{"compound": "MgCaTe2", "space_group": "P4/nmm", "method": "HSE06 hybrid DFT", "theoretical band gap [eV]": 1.4}
{"compound": "MnMg2H7", "space_group": "Imm2", "method": "r2SCAN meta-GGA", "theoretical band gap [eV]": 2.1}
{"compound": "Be3MgKF9", "space_group": "R3", "method": "HSE06 hybrid DFT", "theoretical band gap [eV]": 9.7}
{"compound": "Cd2Mg2YLu3", "space_group": "P-4m2", "method": "r2SCAN meta-GGA", "theoretical band gap [eV]": 0.0}
{"compound": "AcCdInO4", "space_group": "P21/c", "method": "r2SCAN meta-GGA", "theoretical band gap [eV]": 2.1}
{"compound": "AlMg2CuSe4", "space_group": "Pmn2_1", "method": "HSE06 hybrid DFT", "theoretical band gap [eV]": 2.8}
{"compound": "Pt7Yb2Rb2", "space_group": "R-3m", "method": "r2SCAN meta-GGA", "theoretical band gap [eV]": 0.0}
{"compound": "Ti2Bi", "space_group": "I4/mmm", "method": "HSE06 hybrid DFT", "theoretical band gap [eV]": 0.0}
{"compound": "Bi3Ba", "space_group": "Pm-3m", "method": "r2SCAN+rVV10", "theoretical band gap [eV]": 0.0}
{"compound": "CdK2SiS4", "space_group": "Pmmn", "method": "HSE06 hybrid DFT", "theoretical band gap [eV]": 3.6}
{"compound": "TlCsF4", "space_group": "P4/mmm", "method": "HSE06 hybrid DFT", "theoretical band gap [eV]": 3.9}
{"compound": "PrMgIrSn", "space_group": "F-43m", "method": "HSE06 hybrid DFT", "remark": "4f levels left out", "theoretical band gap [eV]": 0.8}
{"compound": "NiCaF5", "space_group": "C2/c", "method": "r2SCAN+U", "theoretical band gap [eV]": 1.6}
{"compound": "Be2B2O5", "space_group": "P21", "method": "r2SCAN meta-GGA", "theoretical band gap [eV]": 8.8}
{"compound": "Ni3Co2Pr", "space_group": "Pmma", "method": "r2SCAN meta-GGA", "remark": "4f levels left out", "theoretical band gap [eV]": 0.0}
{"compound": "AuSbF8", "space_group": "P-1", "method": "r2SCAN+rVV10", "theoretical band gap [eV]": 2.6}
{"compound": "LuAgSe2", "space_group": "P212121", "method": "HSE06 hybrid DFT", "theoretical band gap [eV]": 2.1}
{"compound": "hexagonal Laves phase Cr2Hf", "method": "r2SCAN meta-GGA", "theoretical band gap [eV]": 0.0}
{"compound": "Mg2Gd3Na3S8", "space_group": "C2/m", "method": "DFT (PBE)", "theoretical band gap [eV]": 1.5}
{"compound": "SnNa2GeF6", "space_group": "Pm", "method": "evGW0", "theoretical band gap [eV]": 6.7}
{"compound": "Pa2AgRbSe6", "space_group": "P-31m", "method": "r2SCAN+rVV10", "theoretical band gap [eV]": 1.5}
{"compound": "LiF·3H2O", "space_group": "P6_322", "method": "evGW0", "theoretical band gap [eV]": 10.3}
{"compound": "BaEu2Au2As2", "space_group": "Immm", "method": "DFT (PBE)", "theoretical band gap [eV]": 0.0}
{"compound": "Na2PdH4", "space_group": "P4/mmm", "method": "DD-r2SCANH with spin-orbit coupling", "theoretical band gap [eV]": 2.0}
{"compound": "HfLi2S3", "space_group": "P2_1/m", "method": "HSE06 hybrid DFT", "theoretical band gap [eV]": 2.2}
{"compound": "Li4AlSbO6", "space_group": "C2", "method": "HSE06 hybrid DFT", "theoretical band gap [eV]": 6.0}
{"compound": "Co4Zr3Sc", "space_group": "Im-3m", "method": "r2SCAN meta-GGA", "theoretical band gap [eV]": 0.0}
{"compound": "IrTe6Cl3", "space_group": "R-3c", "method": "HSE06 hybrid DFT", "theoretical band gap [eV]": 1.7}
{"compound": "La4I2BrCl3", "space_group": "Cm", "method": "HSEsol", "theoretical band gap [eV]": 0.7}
{"compound": "lithium monoboride (LiB)", "space_group": "R-3m", "method": "HSE06 hybrid DFT", "theoretical band gap [eV]": 0.0}
{"compound": "alpha-gallium(III) oxide", "method": "an optimally tuned hybrid with spin-orbit coupling", "theoretical band gap [eV]": 5.4, "experiment": "band gap = 5.1 eV (α, corundum)"}
{"compound": "RbCsO", "space_group": "P2_1/c", "method": "HSE06 hybrid DFT", "theoretical band gap [eV]": 3.0}